DFT results

Calculations on the reaction O-H* + Mo(NtBu)2(NMe2)2 → O-Mo(NtBu)2(NMe2)* + HNMe2 (Mo(NtBu)2(NMe2)2 = bis(tert-butylimido)bis(dimethylamido)molybdenum) at a full inhibitor layer of butylphosphonic acid (bound by BuPO3H2 + OH* → PC4H10O3* + H2O; 3.4 per nm²), less one molecule per cell, on amorphous SiO2 with 4.1 OH/nm² (1.45 nm² cell) with r²SCAN+rVV10 (remark: not checked against measurements; a lower path may exist; one patch of a glass that a learned potential made; the slab has a lower form) yield an ETS relative to the separated reactants of -0.17 eV and a transition-state energy relative to the adsorbed state of 0.83 eV.